First-principles data

Al [Fm-3m], Ca migration by the vacancy mechanism, on Al's site, paired with a vacancy of Al
functional: RPBE on r2SCAN geometries
remark: the same calculation in r2SCAN missed its lab check on differences between solutes
diffusion activation energy at the equilibrium vacancy concentration: 0.88 eV
activation energy for diffusion with a frozen-in vacancy concentration: 0.34 eV

Rh(hfac)(CO)$_2$* → Rh(CF$_3$C(O)CC(CF$_3$)O)(CO)$_2$* + H* on Rh(211) + 5.6 NH/nm², 1.78 nm² cell, hfac: hexafluoroacetylacetonate
functional: optB88-vdW//rev-vdW-DF2
remark: the same calculation in rev-vdW-DF2 missed its lab check on clean surfaces' barriers
reaction barrier measured from the adsorbed reactant: 1.34 eV
transition-state energy referenced to the vapour-phase reactant: -1.30 eV

GaP, Pd at the Ga position (PdGa), total spin moment of 2 μB in the -1 charge state and 1 μB in the -2 charge state
functional: DD-r2SCAN
remark: the spin is unsure; such values missed their lab check
luminescence band width at 0 K for capture of an electron by the defect with charge -1: 0.13 eV
PL band width W(0 K) for hole capture by the -2 state: 0.14 eV

AlH2Cp adsorbed on Al/Cu-terminated θ-CuAl2(101)
functional: rev-vdW-DF2
d$_{max}$(Al-H) within the adsorbate: 1.74 Å

amorphous Ga-Zn oxide (Ga:Zn = 2:1), O atom (bonded to 2 Ga and 1 Zn at 1.85 to 1.93 Å), defect-free, quenched sample 8
functional: r2SCAN with semicore states
remark: such values missed their lab check; a learned potential made the glass
C_Q(¹⁷O): 5.38 MHz

H interstitial near the interface of pseudomorphic Al$_{0.25}$Ga$_{0.75}$As with GaAs(001), 5.7 Å deep in GaAs (interface 1), coordination 1 As + 1 Ga in charge state +1, 1 Ga in charge state -1
functional: r2SCAN
remark: one site in one model; a metastable level in HSE06; its depth differs with its charge; the same calculation in HSE06 missed its lab check
Fermi level position above the GaAs VBM where the stable charge state changes between 0 and -1: 0.22 eV

aqueous reaction Si(NH$_2$)(OH)$_2$-NHSiH$_3$ + H$_2$PO$_4$⁻ (Si–N scission, SiN_x cluster model), 3 additional explicit water molecules, 1 M etchant, associative mechanism
functional: PBE0-D3(BJ)/SMD//B3LYP-D4
remark: this method missed its lab check; probably overstates the barrier, as another protonated group would leave first; ωB97M-V's Si-N barriers are far below those from measured etch rates
Gibbs free energy barrier at 25 °C (largest rise from the reactants or any preceding minimum): 35.9 kJ mol⁻¹
log₁₀(k$_{TST}$/s⁻¹) per bond (25 °C, [etchant] = 1 M): 6.5

first intermediate (INT1) of the Si(OSiH$_3$)$_2$(OH)-OH + H$_2$PO$_4$⁻ reaction in water (Si–O bond cleavage, cluster model of SiO$_2$), 3 further explicit waters, etchant at 1 mol/L, associative path; at this point: adduct
functional: ωB97M-V/SMD//B3LYP-D4
Wiberg bond order (WBO) of the silicon–oxygen bond to the leaving group: 0.75
net atomic charge of the silicon centre from intrinsic atomic orbitals: 1.86 e
IAO charge on the leaving O: -0.93 e

TiSi$_2$ [Cmcm], Nb at the Ti position (NbTi)
functional: RPBE on r2SCAN geometries
remark: not checked against measurements
Nb impurity formation energy, referenced to bulk Nb and bulk Ti: 0.36 eV

IrAl [Pm-3m], Mg at the Ir position (MgIr)
functional: PBEsol on r2SCAN geometries
remark: not checked against measurements
Mg impurity formation energy, referenced to bulk Mg and bulk Ir: 1.85 eV

O interstitial near the amorphous HfO$_2$/amorphous In$_3$GaZn$_2$O$_8$ interface, 1.4 Å into the amorphous HfO2 from interface 2, bonded to 2 Hf + 1 O at charge 0, bonded to 2 Hf + 1 Zn at charge -2, Fermi level at the VBM of amorphous In3GaZn2O8, against O2 molecules
functional: HISS
remark: one site in one model; not checked against measurements
formation energy for a defect charge of 0: 0.72 eV

Al$_2$SbAs [P-4m2], Ba at the Al position (BaAl), chemically ordered alloy, elemental reservoirs (Δμ$_i$ = 0 for all species)
functional: rev-vdW-DF2 with HSE06 band edges
remark: not converged with the cell's size; not checked against measurements
midgap formation energy: 1.16 eV
preferred defect charge q with the electron chemical potential at mid-gap: -1 e

(CH3)2NNH2* → N(CH3)2* + NH2* on ruthenium(0001) with a preadsorbed chd layer of 1.9 molecules per nm², 1.59 nm² cell, chd: 1,3-cyclohexadiene
functional: rev-vdW-DF2
remark: this method missed its lab check on clean surfaces' barriers; the clean surface's cell may differ in width
ΔΔE_TS (covered − clean, each vs. gas phase): 0.46 eV

amorphous indium-gallium oxide (1:1 In:Ga), O atom (bonded to 3 In and 1 Ga; 2.86 Å from the defect) at an O vacancy holding two H (charge 0; as two H on metals; the missing O was bonded to 2 In and 1 Ga; nearest metals Ga at 1.7 Å, In at 2.2 Å, In at 2.2 Å, In at 3.6 Å and Ga at 3.7 Å)
functional: LAK on r2SCAN geometries
remark: such values missed their lab check; a learned potential made the glass
C_Q(¹⁷O): 1.40 MHz

4H-SiC [P6$_3$mc], Cl-Sc pair (ClC–ScSi), 4H polytype, charge -1, spin 1/2, on the hexagonal site of C and the quasi-cubic site of Si, about C1 symmetry, nucleus: Cl with 2 Si at 2.14 to 2.38 Å and 1 Sc at 2.33 Å, part of the defect, 2.38 Å from the atom with the most spin
functional: DD-PBE0 on HSE06 geometries
³⁵Cl nuclear quadrupole coupling constant e²qQ/h: -19.7 MHz
site spin magnetisation (Voronoi-cell integration): 0.026 electrons

amorphous In-Zn oxide (In:Zn = 5:1), O atom (of a hydroxyl; neighbours In at 2.14 Å (which has 5 O), In at 2.15 Å (6 O); H at 1.000 Å; 1.0 Å from the defect) at interstitial H (charge -1; as a hydroxyl; nearest metals In at 2.6 Å, In at 2.7 Å, In at 2.7 Å, In at 3.0 Å and In at 3.1 Å)
functional: r2SCAN
remark: such values missed their lab check; a learned potential made the glass; it may ionize in a larger cell; metals trap two of the electrons, and in HSE06 such forms are almost never as stable as charge +1; includes a lasting rearrangement of the glass
C_Q(¹⁷O): 5.49 MHz
quadrupolar asymmetry parameter η$_Q$: 0.48